DFT results

When ordered SrZn0.5Cd1.5AlSi (C2) is calculated with PET-OMAD-S (machine-learned potential), the E_f is -0.3 eV atom⁻¹.